Simulation summary

r²SCAN ΔSCF on r²SCAN+rVV10 geometries run on OH-terminated m-HfO₂(-111) (terminal OH: 2.3 nm⁻², bridging OH: 2.3 nm⁻²), C atom (bonded to H and 2 C; one of 2 alike) of intact adsorbed pyrrole, 0.76 nm⁻² coverage (remark: its lab check passed, but had no case like this) finished: core-level C 1s binding energy (from the vacuum level of the adsorbate-free surface, calibrated to one measured line) = 289.36 eV
PBEsol ΔSCF on r²SCAN+rVV10 geometries run on pristine molybdenum (110) substrate, C atom (in C12H11Mo; bonded to H, 2 C and Mo, and to Mo of the surface; C-C 1.43 to 1.45 Å, C-Mo 2.22 Å, C-surface Mo 2.35 Å) of reacted Mo(C6H6)2 (split into C12H11Mo (on Mo) and H (on Mo)), 0.89 nm⁻² coverage (remark: its lab check passed, but had no case like this; other products may be lower) finished: core-level C 1s binding energy (from the Fermi level, calibrated to one measured line) = 284.79 eV
HSE06 ΔSCF on r²SCAN+rVV10 geometries run on silicon (100) surface in the 2×1 reconstruction with one hydrogen atom bonded to each dimer atom, C atom (in C3H8N; bonded to 2 H, N and C) of the adsorbed product of the step Si-H* + Hf(NEtMe)4 → Si-NEtMe* + HfH(NEtMe)3, 0.85 nm⁻² coverage (remark: the product may have lower forms) finished: core-level C 1s binding energy (from the vacuum level of the adsorbate-free surface, calibrated to one measured line) = 290.15 eV
PBEsol ΔSCF on r²SCAN+rVV10 geometries run on clean NiSi(010) (Pnma setting, b the shortest axis), C atom (in CH3; bonded to 3 H, and to Si of the surface) of reacted AlMe2(OiPr) (split into C4H10AlO (on Ni and Si) and CH3 (on Si)), 0.44 nm⁻² coverage (remark: its lab check passed, but had no case like this; the thin slab distorts; the surface is metastable, as it has a lower form; other products may be lower) finished: core-level C 1s binding energy (from the Fermi level, calibrated to one measured line) = 283.66 eV
r²SCAN ΔSCF on r²SCAN+rVV10 geometries run on clean α-Al₂O₃(0001), C atom (bonded to 2 H, O and C; one of 4 alike) of intact adsorbed Si(OEt)4, 0.73 nm⁻² coverage (remark: its lab check passed, but had no case like this) finished: core-level C 1s binding energy (from the vacuum level of the adsorbate-free surface, calibrated to one measured line) = 292.12 eV
PBEsol ΔSCF on r²SCAN+rVV10 geometries run on hydroxylated α-cristobalite SiO₂(101) (single silanols, 4.9 OH/nm²), C atom (in a molecule with no bond to the surface; bonded to 2 H, N and C; one of 4 alike) of intact adsorbed SiH2(NEt2)2, 0.61 nm⁻² coverage (remark: its lab check passed, but had no case like this) finished: core-level C 1s binding energy (from the vacuum level of the adsorbate-free surface, calibrated to one measured line) = 291.59 eV
r²SCAN ΔSCF on r²SCAN+rVV10 geometries run on bare TiN(100), C atom (bonded to 2 C and N) of intact adsorbed aniline, coverage 0.86 per nm² (remark: its lab check passed, but had no case like this) finished: core-level C 1s binding energy (from the Fermi level, calibrated to one measured line) = 286.18 eV
r²SCAN ΔSCF on r²SCAN+rVV10 geometries run on pristine rhodium (111) substrate, C atom (bonded to H and 2 C, and to Rh of the surface; one of 2 alike) of intact adsorbed pyrrole, 1.01 nm⁻² coverage (remark: its lab check passed, but had no case like this) finished: core-level C 1s binding energy (from the Fermi level, calibrated to one measured line) = 284.48 eV
PBEsol ΔSCF on r²SCAN+rVV10 geometries run on hydroxylated anatase TiO₂(001) at a terminal OH coverage of 4.7 nm⁻², C atom (in C2F3O2; bonded to 3 F and C) of the adsorbed product of the step OH* + CF3COOH → O2CCF3* + H2O, 0.78 nm⁻² coverage (remark: its lab check passed, but had no case like this; the real surface's full reconstruction is left out; the product may have lower forms) finished: core-level C 1s binding energy (from the vacuum level of the adsorbate-free surface, calibrated to one measured line) = 297.36 eV
r²SCAN ΔSCF on r²SCAN+rVV10 geometries run on bare RuAl(110) surface, C atom (in C6H15NSi; bonded to H, N and 2 C; one of 2 alike) of reacted SiH3(NiPr2) (split into C6H15NSi (on Al and Ru) and 2 × H (on Ru)), 1.00 nm⁻² coverage (remark: its lab check passed, but had no case like this; other products may be lower) finished: core-level C 1s binding energy (from the Fermi level, calibrated to one measured line) = 285.59 eV
HSE06 ΔSCF on r²SCAN+rVV10 geometries run on β-Si₃N₄(0001) surface with 6.0 NH₂ and 6.0 NH groups per nm², C atom (in C3H9AlNO; bonded to H, O and 2 C) of the adsorbed product of the step N-AlMe(OiPr)* + NH3 → N-Al(NH2)(OiPr)* + CH4 (earlier: AlMe2(OiPr) monomer binds at N-H and loses Me as CH4), 0.67 nm⁻² coverage (remark: its lab check passed, but had no case like this; the product may have lower forms) finished: core-level C 1s binding energy (from the vacuum level of the adsorbate-free surface, calibrated to one measured line) = 290.41 eV
RPBE ΔSCF on r²SCAN+rVV10 geometries run on gaseous ethylbenzene (PhEt), C atom (bonded to H and 2 C; the 3rd highest in binding energy of 3 such; one of 2 alike), gas phase, single molecule finished: core-level C 1s binding energy (from the vacuum level, calibrated to one measured line) = 289.90 eV, core-level C 1s binding-energy shift (relative to C bonded to 4 H in gaseous CH4) = -0.94 eV
RPBE ΔSCF on r²SCAN+rVV10 geometries run on (2×2)-O_hcp/Ru(0001) at θ_O = 0.25, C atom (bonded to H, 2 C and Ru; C-C 1.41 Å, C-Ru 2.25 Å; one of 6 alike) of intact adsorbed (benzene)(1,3-cyclohexadiene)ruthenium, 0.99 nm⁻² coverage (remark: its lab check passed, but had no case like this) finished: core-level C 1s binding energy (from the Fermi level, calibrated to one measured line) = 285.00 eV
HSE06 ΔSCF on r²SCAN+rVV10 geometries run on gaseous methoxo(methyl)bis(methylcyclopentadienyl)hafnium (Hf(MeCp)2Me(OMe)), C atom (bonded to 3 H and O), gas phase, single molecule (remark: its lab check passed, but lacked some of these elements) finished: core-level C 1s binding energy (from the vacuum level, calibrated to one measured line) = 291.71 eV, core-level C 1s binding-energy shift (relative to C bonded to 4 H in gaseous CH4) = 0.87 eV
PBEsol ΔSCF on r²SCAN+rVV10 geometries run on (0001) face of SiC (4H polytype) in which every outermost silicon atom carries one hydrogen atom, C atom (in CHF2; bonded to H and 2 F, and to Si of the surface) of reacted CF2 (turned into CHF2 (with H from the slab, on Si)), 1.02 nm⁻² coverage (remark: other products may be lower) finished: core-level C 1s binding energy (from the vacuum level of the adsorbate-free surface, calibrated to one measured line) = 293.35 eV, core-level C 1s binding-energy shift (relative to the substrate's own line) = 5.19 eV
PBEsol ΔSCF on r²SCAN+rVV10 geometries run on Ir(111)-(2×2) with 0.25 ML of O in fcc sites, C atom (bonded to O, and to Ir of the surface) of intact adsorbed CO, 0.98 nm⁻² coverage finished: core-level C 1s binding energy (from the Fermi level, calibrated to one measured line) = 286.10 eV